DFT results

crystal & space group & functional & result \\
\hline
Ti$_{6}$BBi$_{2}$ & #189 & r2SCAN & CIELAB lightness 73; CIELAB a* 8; b* -3; colour coordinate C* (CIELAB) 9 \\
CaCoZn$_{3}$ & #63 & r2SCAN & elastic constant C$_{44}$ 12.5 GPa; elastic constant C$_{55}$ 31.7 GPa; elastic constant C$_{66}$ 40.7 GPa \\
Pt2RhO6 & C2/m & r2SCAN+rVV10 & hole eff. mass (15° from [101]) 0.98 m_e; b-axis hole effective mass 1.8 m_e; hole eff. mass (26° from [10$\bar{1}$]) 7.5 m_e \\
LuZn3 & Pnma & r2SCAN & formation energy per atom -0.37 eV atom⁻¹ \\
NiPdCu$_{2}$ & #123 & r2SCAN & R(450 nm) 59 %; R(550 nm) 64 %; R(633 nm) 67 %; R(650 nm) 67 % \\
InCrWO6 & P-31c & r2SCAN+U & shear modulus of elasticity 85.2 GPa; modulus of elasticity in tension 221 GPa; ν 0.30; theoretical density 7.25 g cm⁻³; bulk modulus of elasticity 179 GPa; Ranganathan–Ostoja-Starzewski anisotropy index 0.20 \\
CeAl2PuO6 & C2 & HSE06 & calculated E$_{g}$ (direct) 2.65 eV \\
La$_{2}$RhTe & #166 & r2SCAN+rVV10 & principal EFG component V$_{zz}$ at the La site -2.47 ×10²¹ V/m²; asymmetry parameter η of the La EFG tensor 0.00; La quadrupolar coupling magnitude 12.3 MHz; highest zero-field quadrupole resonance frequency of the La nuclei 2.63 MHz; principal EFG component V$_{zz}$ at the Rh site -3.85 ×10²¹ V/m²; asymmetry parameter η of the Rh EFG tensor 0.00 \\
YNbCo4B4 & P4/mmm & r2SCAN & nearest-neighbour spacing d(B–B) 1.88 Å; shortest Co–B bond length 1.97 Å; shortest Nb–B bond length 2.62 Å; shortest Y–B bond length 2.84 Å \\
Ca$_{5}$FeSi$_{6}$O$_{18}$ & #2 & r2SCAN+U shifted to the HSE06 gap & n$_{∞}$ 1.66; optical permittivity ε$_{opt}$ 2.76; refractive index at 589 nm 1.68; long-wavelength refractive-index anisotropy 0.013; 589 nm birefringence 0.013; Abbe number V$_{d}$ 59 \\
MgPtSi & #62 & r2SCAN & CIELAB lightness 81; CIELAB a* 3; b* 10; colour coordinate C* (CIELAB) 10 \\
NaSr$_{2}$AcF$_{8}$ & #47 & r2SCAN & energy separation between the two highest valence bands 0.23 eV \\
C$_{44}$H$_{32}$ & #2 & r2SCAN+rVV10 & hole eff. mass (8° from [110]) 0.64 m_e; hole eff. mass (17° from [1$\bar{1}$0]) 7.3 m_e; valence-band hole effective mass at an angle of 6° to the reciprocal axis c* 37 m_e \\
Ca$_{8}$Rh$_{2}$Au & #8 & r2SCAN & avg. Bader charge (Ca) 1.12 e; avg. Bader charge (Rh) -3.28 e; avg. Bader charge (Au) -2.44 e \\
Ca$_{2}$PdAl$_{7}$ & #115 & r2SCAN & cell volume per atom 20.2 Å3/atom \\
ordered MgTe$_{0.5}$Se$_{0.5}$ & #166 & r2SCAN & principal EFG component V$_{zz}$ at the Mg site 0.015 ×10²¹ V/m²; asymmetry parameter η of the Mg EFG tensor 0.00; Mg quadrupolar coupling magnitude 0.074 MHz; highest zero-field quadrupole resonance frequency of the Mg nuclei 0.022 MHz; principal EFG component V$_{zz}$ at the Te site 7.47 ×10²¹ V/m²; asymmetry parameter η of the Te EFG tensor 0.00 \\
UTiI$_{6}$ & #12 & r2SCAN+U+rVV10 & cell volume per atom 41.0 Å3/atom \\
KBrCl & #12 & r2SCAN & E$_{g}$ (r2SCAN, no SOC) 2.69 eV \\
Sc$_{5}$IrAl$_{4}$ & #123 & r2SCAN & shortest Sc–Ir bond length 2.80 Å; shortest Sc–Al bond length 2.91 Å \\
La$_{2}$Rh$_{2}$Bi & #127 & r2SCAN & cell volume per atom 23.9 Å3/atom \\
Ba$_{2}$GaAmSe$_{5}$ & #2 & r2SCAN+rVV10 & Ba-5d N(E$_{F}$) per eV per Ba atom 0.015; Ga-4s N(E$_{F}$) per eV per Ga atom 0.001; Ga-4p N(E$_{F}$) per eV per Ga atom 0.004; Am-6d N(E$_{F}$) per eV per Am atom 0.010; Am-5f N(E$_{F}$) per eV per Am atom 1.33; Se-4p N(E$_{F}$) per eV per Se atom 0.094 \\
LaRu$_{2}$Zn$_{2}$B & #123 & r2SCAN & La-5d N(E$_{F}$) per eV per La atom 0.38; La-4f N(E$_{F}$) per eV per La atom 0.078; Ru-4d N(E$_{F}$) per eV per Ru atom 0.77; Zn-3d N(E$_{F}$) per eV per Zn atom 0.016; B-2p N(E$_{F}$) per eV per B atom 0.12 \\
TlMnCrCl$_{6}$ & #149 & r2SCAN+U+rVV10 & E_above_hull 35 meV/atom; theoretical density 3.58 g cm⁻³; formation energy with SOC -1.402 eV atom⁻¹ \\
Na3Ac2USe6 & C2/m & r2SCAN+rVV10 & formation energy per atom -1.84 eV atom⁻¹ \\